Compound	Symmetry	Method	Result
Ta5WAs2	#71	r²SCAN	ρλ along the worst axis 24.9 ×10⁻¹⁶ Ω m²
Ca6Ag5Zn	#65	r²SCAN	ρλ along the worst axis 11.2 ×10⁻¹⁶ Ω m²
Ca3Al2Sn2	#71	r²SCAN	ρλ along the worst axis 214 ×10⁻¹⁶ Ω m²
Ba5Ga2Ge7	#12	r²SCAN	ρλ along the worst axis 84.0 ×10⁻¹⁶ Ω m²
Ni2Al	#12	r²SCAN	ρλ along the worst axis 22.5 ×10⁻¹⁶ Ω m²
La2CoRh4P3	#115	r²SCAN	ρλ along the worst axis 58.2 ×10⁻¹⁶ Ω m²; transport spin polarization 32 %
La2Ni3InGe4	#115	r²SCAN	ρλ along the worst axis 41.5 ×10⁻¹⁶ Ω m²
YMg2SnN	#123	r²SCAN	ρλ along the worst axis 998 ×10⁻¹⁶ Ω m²